DFT results

A surface Al atom (bonded to 3 O, and to O of the adsorbate; 0.3 Å above the adsorbate-free surface's top heavy atom) beside intact adsorbed MoOCl4 on pristine (0001) facet of α-phase Al2O3 (surface coverage 0.73 nm⁻²) was studied in PBEsol ΔSCF on r2SCAN+rVV10 geometries (remark: its lab check passed, but had no case like this; partly dissociated, with a bond stretched by over 18%; its calibration, in a metal, may not carry over; a bond of the surface opens), where its core-level Al 2p3/2 binding energy (from the vacuum level of the adsorbate-free surface, calibrated to one measured line) equals 78.65 eV.

Within HSE06 ΔSCF on r2SCAN+rVV10 geometries, an Al atom (bonded to 3 Cl, and to Cl of the surface) of intact adsorbed AlCl3 on Cl–Si(100)(2×1) with one Si–Cl bond per dimer atom (surface coverage 0.85 nm⁻²) (remark: its lab check passed, but had no case like this; its calibration, in a metal, may not carry over) is found to have a core-level Al 2p3/2 binding energy (from the vacuum level of the adsorbate-free surface, calibrated to one measured line) of 80.40 eV.

A surface Al atom (bonded to 6 Ni and 2 Al, and to O of the adsorbate; 0.2 Å above the adsorbate-free surface's top heavy atom) beside intact adsorbed Si(OEt)4 on clean (110)-oriented NiAl surface (surface coverage 1.08 nm⁻²) was studied in PBEsol ΔSCF on r2SCAN+rVV10 geometries (remark: its lab check passed, but had no case like this; partly dissociated, with a bond stretched by over 18%; its calibration, in a metal, may not carry over), where its core-level Al 2p3/2 binding energy (from the Fermi level, calibrated to one measured line) equals 72.89 eV.

An Al atom (in C6H19AlN3; bonded to 3 N, and to O of the surface) of reacted Al(NMe2)3 (turned into C6H19AlN3 (with H from the slab, on O)) on (101) surface of α-cristobalite SiO2 with a single-silanol density of 4.9 nm⁻² (surface coverage 0.61 nm⁻²) was studied in HSE06 ΔSCF on r2SCAN+rVV10 geometries (remark: its lab check passed, but had no case like this; its calibration, in a metal, may not carry over; other products may be lower), where its core-level Al 2p3/2 binding energy (from the vacuum level of the adsorbate-free surface, calibrated to one measured line) equals 79.02 eV.

A surface Al atom (bonded to 6 Ru and 3 Al, and to C and Ru of the adsorbate; level with the adsorbate-free surface's top heavy atom) beside intact adsorbed tricarbonyl(2,3-dimethylbutadiene)ruthenium on bare RuAl(110) (coverage 1.00 per nm²) was studied in PBEsol ΔSCF on r2SCAN+rVV10 geometries (remark: its lab check passed, but had no case like this; its calibration, in a metal, may not carry over; at best metastable, as a reacted form is lower), where its core-level Al 2p3/2 binding energy (from the Fermi level, calibrated to one measured line) equals 72.12 eV.

An Al atom (in C4H10Al; bonded to 2 C, and to O and 2 Ir of the surface) of reacted AlEt3 (split into C4H10Al (on Ir and O) and C2H5 (on O)) on (2×2)-O_fcc/Ir(111) at θ_O = 0.25 (surface coverage 0.98 nm⁻²) was studied in r2SCAN ΔSCF on r2SCAN+rVV10 geometries (remark: its lab check passed, but had no case like this; its calibration, in a metal, may not carry over; other products may be lower), where its core-level Al 2p3/2 binding energy (from the Fermi level, calibrated to one measured line) equals 72.71 eV.

An Al atom (in C4H10Al; bonded to 2 C, and to Ge of the surface) of reacted AlEt3 (split into C4H10Al (on Ge) and C2H5 (on Si)) on p(2×2) asymmetric-dimer phase of clean Si0.5Ge0.5(100) (surface coverage 0.82 nm⁻²) was studied in HSE06 ΔSCF on r2SCAN+rVV10 geometries (remark: its lab check passed, but had no case like this; one random arrangement of the alloy; its calibration, in a metal, may not carry over; other products may be lower), where its core-level Al 2p3/2 binding energy (from the vacuum level of the adsorbate-free surface, calibrated to one measured line) equals 77.97 eV.

A surface Al atom (bonded to 3 N, and to O of the adsorbate; level with the adsorbate-free surface's top heavy atom) beside intact adsorbed HCOOH on clean (10-10)-oriented AlN surface (surface coverage 1.08 nm⁻²) was studied in HSE06 ΔSCF on r2SCAN+rVV10 geometries (remark: its lab check passed, but had no case like this; its calibration, in a metal, may not carry over; at best metastable, as a reacted form is lower), where its core-level Al 2p3/2 binding energy (from the vacuum level of the adsorbate-free surface, calibrated to one measured line) equals 77.97 eV.

An Al atom (bonded to 3 Cl, and to Co of the surface) of intact adsorbed AlCl3 on bare CoSi2(111), ending in a Si-Co-Si trilayer (coverage 0.91 per nm²) was studied in RPBE ΔSCF on r2SCAN+rVV10 geometries (remark: its lab check passed, but had no case like this; its calibration, in a metal, may not carry over), where its core-level Al 2p3/2 binding energy (from the Fermi level, calibrated to one measured line) equals 74.08 eV.

A surface Al atom (bonded to 6 Al, and to Cl of the adsorbate; 0.4 Å above the adsorbate-free surface's top heavy atom) beside reacted SiH2Cl2 (split into ClH2Si (on Al) and Cl (on Al)) on bare Al(111) slab (surface coverage 0.91 nm⁻²) was studied in r2SCAN ΔSCF on r2SCAN+rVV10 geometries (remark: its lab check passed, but had no case like this; other products may be lower), where its core-level Al 2p3/2 binding energy (from the Fermi level, calibrated to one measured line) equals 73.05 eV, its core-level Al 2p3/2 binding-energy shift (relative to the substrate's own line) equals 0.39 eV, its initial-state part of the Al 2p3/2 shift (relative to the substrate's own line) equals 0.34 eV and its final-state (screening) part of the Al 2p3/2 shift (relative to the substrate's own line) equals 0.05 eV.

An Al atom (bonded to 2 C and Cl, and to N of the surface) of intact adsorbed AlMe2Cl on bare (0001)-oriented β-Si3N4 surface (surface coverage 0.67 nm⁻²) was studied in PBEsol ΔSCF on r2SCAN+rVV10 geometries (remark: its lab check passed, but had no case like this; the surface is metastable, as it has a lower form; its calibration, in a metal, may not carry over; at best metastable, as a reacted form is lower), where its core-level Al 2p3/2 binding energy (from the vacuum level of the adsorbate-free surface, calibrated to one measured line) equals 80.84 eV.

An Al atom (bonded to 3 C, and to O of the surface) of intact adsorbed AlMe3 on p(2×1)-O/Mo(110) (0.5 ML, threefold hollow) (surface coverage 0.89 nm⁻²) was studied in r2SCAN ΔSCF on r2SCAN+rVV10 geometries (remark: its lab check passed, but had no case like this; its calibration, in a metal, may not carry over; at best metastable, as a reacted form is lower), where its core-level Al 2p3/2 binding energy (from the Fermi level, calibrated to one measured line) equals 72.84 eV.